Computed values

Compound  Symmetry  System  Theory  Surface energy [J/m²]
Cu5Ag  Cmmm  (010) surface, 21.9 Å film  SevenNet-l3i5 (machine-learned potential)  1.60